First-principles data

Within r²SCAN+rVV10, orthorhombic ZnCdCs₂P₂ in Ibam is found to have an effective hole mass parallel to a of 0.44 mₑ, a hole effective mass along c of 0.48 mₑ and a b-axis hole effective mass of 18 mₑ.
monoclinic LiHfO₅P in C2/c was studied in DFT-r2SCAN, where its hole effective mass along c equals 0.28 mₑ.
Within r²SCAN+rVV10, NaCu2NpCl8 in P-1 is found to have an effective hole mass along a direction tilted 10° from the normal to the b–c plane of 3.1 mₑ, a hole mass along an axis tilted 5° from [01−1] of 7.6 mₑ and a hole mass along an axis tilted 21° from [011] of 16 mₑ.
CdSeO4·H2O in P21/c was studied in DFT-r2SCAN, where its b-axis hole effective mass equals 1.8 mₑ, its hole band mass in a direction inclined at 15° to [001] equals 4.7 mₑ and its effective hole mass along a direction tilted 15° from the normal to the b–c plane equals 6.7 mₑ.
Within DFT-r2SCAN, orthorhombic AgNa₄Cl₅ in Immm is found to have a b-axis hole effective mass of 0.54 mₑ and an effective hole mass parallel to a of 28 mₑ.
Within r²SCAN+rVV10, triclinic C₁₉H₁₇NS in P-1 is found to have a hole effective mass m_h* at 13° from [010] of 13 mₑ, a hole mass along an axis tilted 23° from [011] of 26 mₑ and an effective hole mass along a direction tilted 13° from the normal to the b–c plane of 37 mₑ.
monoclinic KHfO₅As in C2/c was studied in DFT-r2SCAN, where its hole effective mass along c equals 0.28 mₑ.
triclinic C₂₀H₁₂FeN₈Pd in P-1 was studied in r²SCAN+rVV10, where its hole effective mass m_h* at 14° from [010] equals 2.4 mₑ and its hole band mass in a direction inclined at 14° to [100] equals 3.1 mₑ.
monoclinic HgPoI in C2/m was studied in r²SCAN+rVV10, where its b-axis hole effective mass equals 0.14 mₑ, its m_h* along [101] equals 0.90 mₑ and its hole band mass in a direction inclined at 25° to [001] equals 4.7 mₑ.
Within DFT-r2SCAN, trigonal Al₂Fr₂Sb₂O₇ in P-3m1 is found to have an in-plane (ab) hole effective mass of 7.1 mₑ.
Within r²SCAN+rVV10, C11H10Cl2N2O9 in P21212 is found to have an effective hole mass parallel to a of 15 mₑ and a hole effective mass along c of 43 mₑ.
Bi3(Se2O5)(SeO3)3F in P21 was studied in DFT-r2SCAN, where its hole band mass in a direction inclined at 2° to [100] equals 3.0 mₑ, its b-axis hole effective mass equals 26 mₑ and its hole mass 2° off the ab-plane normal equals 49 mₑ.